Computed values

compound, symmetry, system, functional, result
gahnite (zinc aluminate), -, -, hybrid DFT (HSE06), "electron complexity factor (HSE06) 1; smallest principal electron effective mass (HSE06) 0.38 m₀; maximum eigenvalue of the electron effective mass tensor at the HSE06 level 0.38 m₀; assured Fermi surface complexity factor for electrons from HSE06 1; assured DOS mass m_d* for electrons from HSE06 0.37 m₀; minimum vertical separation between the two lowest conduction bands near the CBM (HSE06, up to 5 eV) 3.39 eV"
Zn3P2S8, C2, (20-1) surface, DFT (r2SCAN), surface formation energy 0.21 J/m2
Nb8Mo7SbO32, "Fmm2, #42", -, hybrid DFT (HSE06), calculated electronic band gap 1.38 eV
kyawthuite (BiSbO4), C2/c, start: HSE06, G₀W₀@HSE06 with spin-orbit coupling, calculated electronic band gap 4.83 eV
BiNiO4, "I4_1md, #109", -, r2SCAN+U+rVV10, theoretical density 7.91 g/cm³; energy above the lowest-energy combination of other phases 100 meV per atom
Mn4FeGa, "C2/m, #12", -, DFT-PBEsol, calculated electronic band gap 0.00 eV
VZn6, "R-3, #148", (10-11) face, r2SCAN+rVV10, work function Φ 4.34 eV
chalcopyrite AgInS2, I-42d, -, "the study of doping limits (r2SCAN+rVV10, against HSE06's band edges)", n-type Fermi-level limit below E_C -0.08 eV; p-type pinning level E_pin − E_VBM 0.09 eV; larger of the doping-limit offsets E_C − E_lim(n) and E_lim(p) − E_V 0.09 eV